DFT results

RbBiSiO5 (Pna21) / r²SCAN / compression modulus 78 GPa
Sc7Ti22TaW3N33 (P1) / r²SCAN / compression modulus 271 GPa
NaGe30MoTe32 (R3m) / r2SCAN+rVV10 / compression modulus 37 GPa
Sc6InHf2As3S9 (P-3m1) / r²SCAN / compression modulus 29 GPa